DFT results

| compound | space group | system | method | result |
|---|---|---|---|---|
| ThPtAl (10-10) surface | P-62m, #189 | 6.2-Å-thick slab | DFT (PBEsol) | calculated band gap 0.00 eV |
| PtPd2Ag3 | P-3m1, #164 | - | SOGGA | elastic constant C44 44.93 GPa; Poisson's ratio (Hill average) 0.362 |